| Crystal | Case | Theory | Remark | Thermodynamic energy threshold E$_{thr}$ at 0 K [eV] |
|---|---|---|---|---|
| the gas-phase ion-pair formation e⁻ + PO(OMe)2 → PO(OMe)⁻ + OCH3⁺ (rearranged) + e⁻ | - | r²SCAN-D4//ωB97X-D3(BJ) | not checked against measurements | 8.97 |
| gas-phase dissociative electron attachment e⁻ + Zn(allyl)Me → Zn(allyl) + CH3⁻ | - | ωB97M-V//ωB97X-D3(BJ) | not checked against measurements | 3.02 |
| the gas-phase dissociative electron attachment e⁻ + Ta(NEtMe)2 → Ta(NEtMe) + NEtMe⁻ | - | ωB97M-V//ωB97X-D3(BJ) | not checked against measurements | 3.35 |
| gas-phase dissociative electron attachment e⁻ + TaF4(OtBu) → TaF3(OtBu) + F⁻ | - | B2GP-PLYP-D3(BJ)//ωB97X-D3(BJ) | not checked against measurements | 2.77 |
| gas-phase dissociative electron attachment e⁻ + InCl2(NMe3) → InCl(NMe3) + Cl⁻ | - | PBE0-D3(BJ)//ωB97X-D3(BJ) | not checked against measurements | -1.09 |
| gas-phase ion-pair formation e⁻ + Hf(NMe2)2(NEtMe) → Hf(NMe2)(NEtMe)⁺ (rearranged) + NMe2⁻ + e⁻ | - | B2GP-PLYP-D3(BJ)//ωB97X-D3(BJ) | not checked against measurements | 8.85 |
| H⁻ production by DEA to gas-phase CH$_{2}$CHO with CHCHO as the neutral fragment | parent molecule: vinoxy radical | r²SCAN-D4//ωB97X-D3(BJ) | not checked against measurements; a species has a lower, rearranged form | 3.86 |
| the gas-phase dissociative electron attachment e⁻ + SiF2(OiPr) → SiF(OiPr)⁻ + F | - | B2GP-PLYP-D3(BJ)//ωB97X-D3(BJ) | not checked against measurements | 4.55 |
| MoH$_{5}$⁻ formation by electron attachment to gas-phase MoH$_{6}$ with loss of a neutral hydrogen atom | - | PBE0-D3(BJ)//ωB97X-D3(BJ) | not checked against measurements | 0.99 |
| fragmentation of an isolated GeCl$_{2}$(NH$_{2}$)$_{2}$ molecule into GeCl$_{2}$(NH$_{2}$)⁻ and NH$_{2}$ upon electron attachment | - | B2GP-PLYP-D3(BJ)//ωB97X-D3(BJ) | not checked against measurements | 0.55 |
| MoBr$_{3}$⁻ formation by electron attachment to gas-phase MoClBr$_{3}$ with loss of a neutral chlorine atom | - | ωB97M-V//ωB97X-D3(BJ) | not checked against measurements | 0.55 |
| gas-phase dissociative ionization e⁻ + InMe2(iPr) → InMe(iPr) + CH3⁺ + 2 e⁻ | - | PBE0-D3(BJ)//ωB97X-D3(BJ) | not checked against measurements | 12.54 |
| gas-phase dissociative electron attachment e⁻ + SiH2(nBu) → SiH(nBu) + H⁻ | - | ωB97M-V//ωB97X-D3(BJ) | not checked against measurements | 1.95 |
| gas-phase CO⁺ formation via e⁻ + FeF$_{2}$(CO)$_{2}$ → FeF$_{2}$(CO) + CO⁺ + 2e⁻ | - | ωB97M-V//ωB97X-D3(BJ) | not checked against measurements | 14.65 |
| the gas-phase dissociative ionization e⁻ + CoOI → CoO + I⁺ + 2 e⁻ | - | r²SCAN-D4//ωB97X-D3(BJ) | not checked against measurements; includes a large, rough spin-orbit shift | 13.41 |
| Cl⁻ production by DEA to gas-phase PtOCl with PtO as the neutral fragment | - | ωB97M-V//ωB97X-D3(BJ) | not checked against measurements; a ground state's spin is unsure; spin-contaminated | -0.25 |
| gas-phase dissociative electron attachment e⁻ + CoMe → Co + CH3⁻ | - | B2GP-PLYP-D3(BJ)//ωB97X-D3(BJ) | not checked against measurements; the double hybrid and the other functionals disagree; spin-contaminated; an electronic state is unsure | 1.80 |
| gas-phase ion-pair formation e⁻ + MoCl4(OiPr) → MoCl4⁻ + OiPr⁺ (rearranged) + e⁻ | - | ωB97M-V//ωB97X-D3(BJ) | not checked against measurements; far from the other functionals | 4.96 |
| the gas-phase dissociative electron attachment e⁻ + ZrCl2(NMe2) → ZrCl2⁻ + NMe2 | - | CCSD(T)//ωB97X-D3(BJ) | not checked against measurements | 2.68 |
| CI⁺ formation from gas-phase CHI (e⁻ + CHI → CI⁺ + H + 2e⁻) | - | r²SCAN-D4//ωB97X-D3(BJ) | a ground state's spin is unsure | 12.01 |
| electron-impact ion-pair formation from gas-phase CCl$_{2}$BrI giving CCl$_{2}$Br⁺ and I⁻ | - | CCSD(T)//ωB97X-D3(BJ) | not checked against measurements | 6.68 |
| O⁻ production by DEA to gas-phase TeOF$_{2}$ with TeF$_{2}$ as the neutral fragment | - | CCSD(T)//ωB97X-D3(BJ) | not checked against measurements | 3.05 |
| electron-impact ion-pair formation from gas-phase GaClBr giving GaCl⁺ and Br⁻ | - | B2GP-PLYP-D3(BJ)//ωB97X-D3(BJ) | not checked against measurements | 8.12 |
| the gas-phase dissociative ionization e⁻ + NiCl2(AsH3) → NiCl2⁺ + AsH3 + 2 e⁻ | - | CCSD(T)//ωB97X-D3(BJ) | not checked against measurements; a ground state's spin is unsure | 12.20 |